First-principles data

compound; symmetry; functional; result
Bi2InMg2; P4/mbm; r²SCAN+rVV10; states at the Fermi level 0.34 per eV per atom
Au6Mg5Sc; Immm; r²SCAN; "mean Bader charge (Sc) 1.67 e; mean Bader charge (Mg) 1.62 e; mean Bader charge (Au) -1.63 e"
UPbK2S4; P2/m; r²SCAN+rVV10; distance to the next valence band of its spin 0.31 eV
SnSi2As4; P-42m; r²SCAN; "electrons per atom (filled shells, Sn 5s) 1.3; band centre from the valence band top (filled shells, Sn 5s) -7.81 eV; electrons per atom (filled shells, Sn 5p) 2.3; electrons per atom (filled shells, Si 3p) 2.5; electrons per atom (filled shells, As 4s) 1.7; band centre from the valence band top (filled shells, As 4s) -10.61 eV"
Ge3SiTe4; Pmn21; HSE; theoretical band gap 0.48 eV
Cu3Sc; Pmmn; r²SCAN; "unscreened plasma energy of free electrons 4.95 eV; least unscreened plasma energy over polarisations 3.88 eV; lowest plasmon 13.19 eV; plasmonic quality −ε1/ε2 at 633 nm 0.12; sunlight absorbed by an opaque piece 39 %; daylight through a 10 nm film 33 %"
TeS2; C2; r²SCAN+rVV10; "mean Bader basin volume (Te) 31.8 Å³; mean Bader basin volume (S) 24.5 Å³"
CrMo2Ta; F-43m; r²SCAN; volume 15.1 Å³/atom
Ga4AuPd3; R3; r²SCAN; "mean Bader basin volume (Pd) 17.1 Å³; mean Bader basin volume (Au) 19.7 Å³; mean Bader basin volume (Ga) 12.7 Å³"
NbZrMn2O8; Cmmm; r²SCAN; mean spins with what they induce (Mn) 3.39 μB
ZnMnSc2C; P4/mmm; r²SCAN; "interband ε2 (3 eV) 11; interband ε2 (5 eV) 7.0"
Co4SmB; P6/mmm; r²SCAN; "colour CIELAB (L*) 80; colour CIELAB (a*) 1; colour CIELAB (b*) 3; colour CIELAB (C*) 3"